r²SCAN+D3(BJ)-ATM run on SrBeSbH(11-20) slab (P3m1), 16.8 Å film finished: VBM depth below vacuum = 4.36 eV
hybrid DFT (HSE06) run on orthorhombic TlO4Cl(001) slab (Pnma), 11.2 Å film finished: VBM depth below vacuum = 8.44 eV